{"compound": "Li3NaO4Si", "space_group": "No. 88", "system": "N substitutional on O, 16f site at (0.05, 0.42, 0.7), most favorable growth conditions for the defect", "method": "r2SCAN with HSE06 band edges", "formation energy with Fermi level in mid gap [eV]": 1.83}
{"compound": "AsBe2Ge2P3", "space_group": "No. 5", "system": "Li substitutional on Be, defect formation energy minimized over growth conditions", "method": "r2SCAN with HSE06 band edges", "formation energy with Fermi level in mid gap [eV]": 1.06}
{"compound": "BiLuO3", "space_group": "No. 62", "system": "O-site vacancy, position 8d, fractional coordinates 0.18, 0.56, 0.67, growth limit with the lowest E_form for this defect", "method": "r2SCAN with HSE06 band edges", "remark": "further charges may be stable", "formation energy with Fermi level in mid gap [eV]": 2.46}
{"compound": "ordered W0.5Mo0.5S2", "space_group": "No. 164", "system": "Nb substitutional on Mo, defect formation energy minimized over growth conditions", "method": "r2SCAN+rVV10 with HSE06 band edges", "formation energy with Fermi level in mid gap [eV]": -0.31}